Calculated properties

HSE06 gives Sr2FeHfO6 in #12 a magnitude of the largest Fe magnetic moment within atomic spheres of 3.41 μ_B.
HSE06 gives Ce2PuO4Te in #123 a magnitude of the largest Pu magnetic moment within atomic spheres of 3.78 μ_B and a magnitude of the largest Ce magnetic moment within atomic spheres of 0.90 μ_B.
HSE06 gives Fe11O12 in #2 a magnitude of the largest Fe magnetic moment within atomic spheres of 3.92 μ_B and a magnitude of the largest O magnetic moment within atomic spheres of 0.13 μ_B.
HSE06 predicts that Ba3Fe2O8 in #12 has a magnitude of the largest Fe magnetic moment within atomic spheres of 2.30 μ_B and a magnitude of the largest O magnetic moment within atomic spheres of 0.11 μ_B.
HSE06 gives Rb2FeI4 in #4 a magnitude of the largest Fe magnetic moment within atomic spheres of 3.58 μ_B.
HSE06 gives PtNb8S20 in C2/m a magnitude of the largest Nb magnetic moment within atomic spheres of 0.35 μ_B.
HSE06 gives KCu3O2(AsO4)2 in #12 a magnitude of the largest Cu magnetic moment within atomic spheres of 0.74 μ_B and a magnitude of the largest O magnetic moment within atomic spheres of 0.41 μ_B.
HSE06 gives Na3Li3Ti2F12 in P-1 a magnitude of the largest Ti magnetic moment within atomic spheres of 0.72 μ_B.
HSE06 gives CdFe2Br8 in C2/m a magnitude of the largest Fe magnetic moment within atomic spheres of 3.90 μ_B and a magnitude of the largest Br magnetic moment within atomic spheres of 0.18 μ_B.
HSE06 gives NH4MnPO4·H2O in Pnma a magnitude of the largest Mn magnetic moment within atomic spheres of 4.23 μ_B.
HSE06 predicts that AgCrO2F2 in #11 has a magnitude of the largest Cr magnetic moment within atomic spheres of 1.17 μ_B, a magnitude of the largest O magnetic moment within atomic spheres of 0.36 μ_B and a magnitude of the largest Ag magnetic moment within atomic spheres of 0.16 μ_B.
HSE06 predicts that phosphophyllite (Zn2Fe(PO4)2·4H2O) has a magnitude of the largest Fe magnetic moment within atomic spheres of 3.54 μ_B.
HSE06 predicts that brannerite UTi2O6 has a magnitude of the largest U magnetic moment within atomic spheres of 1.69 μ_B.
HSE06 predicts that RbMnTiCl6 in #15 has a magnitude of the largest Mn magnetic moment within atomic spheres of 4.49 μ_B and a magnitude of the largest Ti magnetic moment within atomic spheres of 0.84 μ_B.
HSE06 predicts that KPbCo2Br8 in #148 has a magnitude of the largest Co magnetic moment within atomic spheres of 2.59 μ_B, a magnitude of the largest Pb magnetic moment within atomic spheres of 0.11 μ_B and a magnitude of the largest Br magnetic moment within atomic spheres of 0.10 μ_B.
HSE06 predicts that C9H8CuN4O3 in #2 has a magnitude of the largest Cu magnetic moment within atomic spheres of 0.72 μ_B.
HSE06 gives RbTl2MnBr6 in #1 a magnitude of the largest Mn magnetic moment within atomic spheres of 4.00 μ_B.
HSE06 gives Cu2NiO4 in #15 a magnitude of the largest Ni magnetic moment within atomic spheres of 1.72 μ_B.
HSE06 predicts that yttrium chromium borate in #155 has a magnitude of the largest Cr magnetic moment within atomic spheres of 2.46 μ_B.
HSE06 gives TlCeIn2I6 in R3 a magnitude of the largest Ce magnetic moment within atomic spheres of 1.01 μ_B.
HSE06 gives C12H12CuN12 in #15 a magnitude of the largest Cu magnetic moment within atomic spheres of 0.64 μ_B.
HSE06 predicts that HgSbF6 in #132 has a magnitude of the largest Hg magnetic moment within atomic spheres of 0.31 μ_B.
HSE06 predicts that Mn2VCl6 in #12 has a magnitude of the largest Mn magnetic moment within atomic spheres of 4.50 μ_B and a magnitude of the largest V magnetic moment within atomic spheres of 2.50 μ_B.
HSE06 predicts that olivine-type LiNiAsO4 has a magnitude of the largest Ni magnetic moment within atomic spheres of 1.73 μ_B.
HSE06 predicts that Tl4CrBr7 in #12 has a magnitude of the largest Cr magnetic moment within atomic spheres of 2.91 μ_B.
HSE06 predicts that NaSr3MoO6 in C2/c has a magnitude of the largest Mo magnetic moment within atomic spheres of 0.51 μ_B.
HSE06 predicts that Ag6ScF12 in #148 has a magnitude of the largest Ag magnetic moment within atomic spheres of 0.33 μ_B and a magnitude of the largest F magnetic moment within atomic spheres of 0.13 μ_B.
HSE06 gives ZnMn3F8 in #21 a magnitude of the largest Mn magnetic moment within atomic spheres of 4.29 μ_B.
HSE06 gives Rb5F6 in #12 a magnitude of the largest F magnetic moment within atomic spheres of 0.18 μ_B.
HSE06 gives LiMnO(PO4) in #2 a magnitude of the largest Mn magnetic moment within atomic spheres of 2.46 μ_B.
HSE06 predicts that NiPt3Te8 in #12 has a magnitude of the largest Ni magnetic moment within atomic spheres of 0.98 μ_B.
HSE06 gives Cs2AgVCl6 in #12 a magnitude of the largest V magnetic moment within atomic spheres of 1.76 μ_B.